With r²SCAN, we obtain for neutral V(Al) in Ga5AlN6 [Pmm2] (48-atom cell, from the pure elements) a formation energy of 9.32 eV.
Calculations on a (010)-oriented surface of V3W3Mo2 [Immm] (10.9 Å film) with HSE yield a density of states within about 0.2 eV of the Fermi level of 0.579 states/eV per atom.
Calculations on neutral V(Zn) (next to 2 S and 2 Se) in Zn4SSe2Te [Amm2] (32-atom cell, from the pure elements) with GGA-PBEsol yield a formation energy of 2.59 eV.
As measured, Cu2ZnSiTe4 (I-42m) has a band gap of 1.47 eV (stannite, 300 K, direct). With r2SCAN0, we obtain for stannite Cu2ZnSiTe4 [I-42m] a calculated widest gap near the Fermi level of 1.852 eV and a calculated gap between filled and empty levels of 1.852 eV.